formula & functional & remark & RI at 633 nm \\
\hline
amorphous Sn72Zn28 oxide & r2SCAN with HSE06's shift & a learned potential made the glass & 2.085 \\
melt-quenched amorphous 35.9In₂O₃–47.3SnO₂–16.8Ga₂O₃ (mol%) & r2SCAN with HSE06's shift & a learned potential made the glass & 2.081 \\